Computed values

At the DFT (PBEsol) level, sulfur-site antimony (Sb_{S}) (next to 2 Sn and 1 Zr) in a sheet of ZrSnS2Te2 (sublattice concentration 1/12) (remark: doubtful) shows a WF of 5.39 eV.
According to PBEsol+SOC, Cs2LiMnH6 (No. 164) has a highest spin magnetic moment among all atomic sites of 2.053 μB and a magnitude of the largest atomic orbital magnetic moment of 0.016 μB.
At the r2SCAN meta-GGA level, boron-site gallium (Ga_{B}) in BaPt4B4 (No. 87) (sublattice concentration 1/12) shows an energy of substitution of 0.06 eV.
According to DFT (PBEsol), Ag7AuAl2Sb (No. 8) has a ΔEf of -0.08 eV atom⁻¹.
At the r2SCAN meta-GGA level, Mg2CdHgSe4 (No. 8) shows a hole effective mass (harmonic mean over directions) of 0.371 m₀.
At the HSE06 hybrid DFT level, the TaRh3 (0001) surface (No. 166) (film thickness 11.0 Å) (remark: doubtful: it includes the strain energy of another functional's geometry) shows a surface energy per unit area of 2.60 J/m².
At the DFT (PBEsol) level, a neutral platinum interstitial (Pt_{i}) in Pt3In4 (No. 166) (28-site supercell, μ_In at the In-rich limit) shows a defect formation enthalpy ΔHf of 0.89 eV.
At the DFT (PBEsol) level, BaLa5Sb6 (C2/m) shows a Debye temperature from elastic wave velocities of 193.8 K.
At the HSE06 hybrid DFT level, the CoNiCu4 (11-20) surface (No. 156) (film thickness 5.0 Å) shows a theoretical electronic band gap of 0.00 eV.
At the r2SCAN meta-GGA level, the Sc5CoAg4 (110) surface (No. 123) (film thickness 6.9 Å) shows a surface energy per unit area of 1.31 J/m².
According to DFT (PBEsol), platinum-site beryllium (Be_{Pt}) in Cu3Au-type Pt3Sn (4.17% Be-doped) has an a of 4.001 angstrom, an average of the 12 shortest interatomic distances from the doping site of 2.853 angstrom and a per-atom volume change ΔV/V0 of -0.383 %.
At the vdW-DF2 level, the Ni2CuAl4 (11-20) surface (No. 160) (film thickness 4.1 Å) (remark: doubtful: the k-mesh, or the interpolation on it, may be too coarse) shows a mean density of states in a window of roughly ±0.2 eV centred on EF of 0.601 states/eV per atom.
At the vdW-DF-cx level, the MoPt5Cu4 (110) surface (No. 123) (film thickness 7.8 Å) shows a mean density of states in a window of roughly ±0.2 eV centred on EF of 0.764 states/eV per atom.
At the r2SCAN meta-GGA level, silver-site nickel (Ni_{Ag}) (site 1 of 3) in Ag6TaNbTe8 (No. 115) (sublattice concentration 1/12) shows an a of 9.073 angstrom, a c-axis lattice parameter of 6.296 angstrom, an average of the 4 shortest interatomic distances from the doping site of 2.518 angstrom and a per-atom volume change ΔV/V0 of -2.495 %.
According to r²SCAN+D3(BJ)-ATM, Ca3N (No. 193) has a mean density of states in a window of roughly ±0.4 eV centred on EF of 0.482 states/eV per atom.
According to HSE06 hybrid DFT, the BaHfS3 (10-10) surface (No. 167) (film thickness 4.1 Å) has an IP of 6.85 eV.